formula	system	theory	remark	average tantalum Born charge along a [e]	average Born effective charge of Ta along the b axis [e]	average Born effective charge of Ta along the c axis [e]	average titanium Born charge along a [e]	average Born effective charge of Ti along the b axis [e]	average Born effective charge of Ti along the c axis [e]
perovskite BaTiO₃ supercell of 8 formula units with 1 Ti replaced by Zn and another 2 by Ta	lowest-energy configuration found, zero stress, space group Cm, pseudocubic axes with a ≤ b ≤ c	PBEsol on r2SCAN+rVV10 geometries	not checked against measurements	7.76	6.99	6.99	5.98	6.04	6.04